compound & space group & case & theory & bulk modulus K [GPa] \\
\hline
MnGaAl & P4/nmm, #129 & - & r²SCAN & 108 \\
Li2Mg2Cu & R-3m, #166 & - & LDA & 43 \\
V5Ge3 & I4/mcm & no spin & r²SCAN & 190 \\
Rh7Ge & Fm-3m, #225 & - & r²SCAN & 263 \\